At the PET-OMAD-S (machine-learned potential) level, the (11-20) surface of Pb2CdSnSe4 in R3m (10.5 Å film) shows a surface energy per unit area of 0.40 J/m^2.
At the optPBE-vdW level, the TiTa$_{2}$W$_{4}$(001) surface in No. 12 (7.1 Å thick film) shows a mean density of states in a window of roughly ±0.2 eV centred on E$_{F}$ of 1.014 states/eV per atom.
At the GGA-PBEsol level, neutral antisite indium on the phosphorus sublattice (In$_\text{P}$) (site 2 of 3) in In$_{2}$PAs in No. 25 (32-atom cell, μ$_{i}$ = μ$_{i}$(pure element)) (remark: doubtful) shows an energy of formation of 2.22 eV.
At the TASK level, the CuSnSb(110) surface in No. 216 (6.9 Å thick film) shows a conduction band minimum below the vacuum level of 3.98 eV.
According to SOGGA, Ta$_{2}$NbSiC$_{4}$ in No. 156 (remark: doubtful: it includes the strain energy of another functional's geometry) has a formation energy per atom of 0.11 eV atom⁻¹.
According to HSEsol+SOC, the (110) surface of SrCa3Ge2 in Pmc21 (12.8 Å film) has a calculated energy gap of 0.52 eV.
According to GGA-PBEsol, a neutral Pd vacancy in PdSbF6 in Fm-3m (32-atom cell, from the pure elements) has an energy of formation of -1.19 eV.
At the r²SCAN level, the Ca$_{2}$CuAl$_{3}$(10$\bar{1}$0) surface in No. 194 (14.5 Å thick film) shows a mean density of states in a window of roughly ±0.2 eV centred on E$_{F}$ of 0.464 states/eV per atom.
According to GGA-PBEsol, H$_{2}$CuSeO$_{5}$ in No. 2 has a highest spin magnetic moment among all atomic sites of 0.649 Bohr magnetons.
According to GGA-PBEsol, the (100) surface of ScZrIn in I4mm (6.6 Å film) has a surface energy per unit area of 1.52 J/m^2.
At the PET-OMat-S (machine-learned potential) level, MnFe$_{2}$Ni$_{3}$ in No. 12 shows a mean atomic volume of 11.3 Å³ per atom.
At the LDA level, the neutral fluorine self-interstitial (F$_\text{i}$) in AlSeO$_{4}$F in No. 2 (28-atom supercell) shows a net μ$_{spin}$ per cell of 1 Bohr magnetons and a highest spin magnetic moment among all atomic sites of 0.507 Bohr magnetons.
At the r²SCAN level, CoPtNiAl3 in P4/mmm shows a mean density of states in a window of roughly ±0.4 eV centred on E$_{F}$ of 0.416 states/eV per atom.
At the r²SCAN level, rubidium-site barium (Ba$_\text{Rb}$) in RbNa$_{2}$Au$_{3}$Bi$_{2}$ in No. 166 (1 of 4 replaced) (remark: doubtful: two programs disagree under PBEsol) shows a lattice constant a of 5.875 angstrom and a unit-cell edge length c of 22.65 angstrom.
At the SOGGA level, the Co$_{3}$Zn(110) surface in No. 123 (7.1 Å thick film) shows a magnetic moment of 1.16 μB per atom.
At the PBEsol+DMFT level, Ti$_{3}$C$_{2}$N in No. 71 shows a largest long-lived d-shell local moment in the paramagnetic state of 0.037 Bohr magnetons, a maximum instantaneous local moment of a d shell of 1.478 Bohr magnetons and a mass enhancement m*/m of 1.095.